Computed values

r2SCAN gives ZrLi2N2 (space group P-3m1, no. 164) a density of 4.37 g/cm³ and a cohesive energy of 5.00 eV/atom.
drift-diffusion with the PBEsol/HSE06 barrier gives the HKMG stack (WC gate, 2.8 nm HfO2 HK, 0.4 nm SiO2 IL, contact plane containing 2 Pt, O plane containing 1 N) a threshold voltage of 0.510 V and a channel charge of 2.91 10¹²/cm².
r2SCAN gives a (201)-oriented surface of PtPdGe (space group Pnma, no. 62) a surface energy of 1.03 J/m².
RPBE predicts that a (210)-oriented surface of Pd2Mg (space group Pnma, no. 62) has an adsorption energy of H by RPBE of -0.42 eV, an adsorption energy of CO by RPBE of -1.44 eV and an adsorption energy of H less that of CO by RPBE of 1.02 eV.
r2SCAN gives a (130)-oriented surface of NiBaSi2 (space group Cmcm, no. 63) (ISPIN = 1) a surface energy of 0.49 J/m².
r2SCAN+rVV10 gives a (0001)-oriented surface of ThAuN (space group R-3m, no. 166) a surface energy of 0.85 J/m².
PBEsol predicts that HfO2: the (−111) surface of monoclinic HfO2 with 1 N, 1 O and 2 H added, structure 0789c1 has an energy from the start of 0.44 eV.
PBE gives a (0001)-oriented surface of TaScN2 (space group P6_3/mmc, no. 194) a work function of 3.34 eV.
LDA (rigid bands) predicts that H|Ge4Si2|Br at −3% strain with 20×10¹² electrons per cm² has a Stark shift of the gap of 137 meV and a capacitance-equivalent thickness of 1.76 nm.
PBE predicts that a (311)-oriented surface of Mg3La (space group Fm-3m, no. 225) has a work function of 3.17 eV.
PBEsol predicts that AlN: AlN with 1 C and 2 O added, and 2 N removed, in charge state −2, structure 219ca1 has an energy from the start of -0.45 eV.
r2SCAN+rVV10 predicts that CaO2H2 (space group Pnma, no. 62) has a net magnetic moment of 0.00 μB per atom.
PET-OMat, on slabs that it relaxed and DFT didn't predicts that RhF3 (space group R-3c, no. 167) has a mean surface energy of the equilibrium shape, from slabs that a learned potential alone relaxed of 0.83 J/m², a share of the equilibrium shape on its main form of face, from slabs that a learned potential alone relaxed of 78 %, a flatness of the equilibrium shape, from slabs that a learned potential alone relaxed of 1, an elongation of the equilibrium shape, from slabs that a learned potential alone relaxed of 1.11 and a sphericity of the equilibrium shape, from slabs that a learned potential alone relaxed of 0.87.
r2SCAN gives MgMnAu5Zn3 (space group P63mc) a formation energy of -0.32 eV per atom.
r2SCAN gives Pb4Au15RhCa4 (space group R3m, no. 160) (remark: the magnetic order is undecided) a largest atomic moment of 0.23 μB, a magnetisation of 0.01 T, a size of the spin polarisation at Fermi level of 5 % and a lead of parallel spins over the best other order of 3 meV per magnetic atom.
r2SCAN gives Pd4Nd8CaBa3O20 (space group Fdd2, no. 43) (ISPIN = 1) a volume of 14.9 Å³ per atom.
r2SCAN+rVV10 gives CuMnBaP2 (space group I-4m2, no. 119) a density of 5.28 g/cm³, a cohesive energy of 4.24 eV/atom and a states at Fermi level of 0.26 per eV per atom.
r2SCAN gives Ni2ThTb2 (space group P4/mbm, no. 127) a formation energy of -0.30 eV per atom.
RPBE predicts that a (0001)-oriented surface of CuBa (space group P6_3/mmc, no. 194) has an adsorption energy of N by RPBE of -0.05 eV.
r2SCAN predicts that V4Rh3AlO16 (space group C2/m, no. 12) has a density of 4.71 g/cm³, an energy above competing phases of 3 meV/atom and a cohesive energy of 5.61 eV/atom.
r2SCAN gives BaFe2Al9 (space group P6/mmm) a net magnetic moment of 0.00 μB per atom.
r2SCAN gives EuScSb (space group I4/mmm) a volume of 28.6 Å³ per atom.
r2SCAN gives Mg3Pd13Sb2 (space group P4/mmm) a density of 9.51 g/cm³, an energy above competing phases of 9 meV/atom, a cohesive energy of 4.02 eV/atom and a states at Fermi level of 0.50 per eV per atom.
r2SCAN predicts that ZnS (space group C2/m, no. 12) has a formation energy of -0.94 eV per atom. In the lab, ZnS (F-43m) shows a formation enthalpy of -205.98 kJ/mol (298 K, more stable of two crystalline forms).